Computed values

With r2SCAN meta-GGA, we obtain for BaO4Ru2 (space group Pmmn) (remark: the magnetic order is undecided) a net spin moment of 0.00 μ_B/atom.
Calculations on CdO11V4 (space group Cmcm) with r2SCAN meta-GGA yield a net spin moment of 0.00 μ_B/atom.